DFT results

Calculations on Ca2InNiO5 in Ima2, orthorhombic with PBE+U yield an E_f of -2.27 eV atom⁻¹.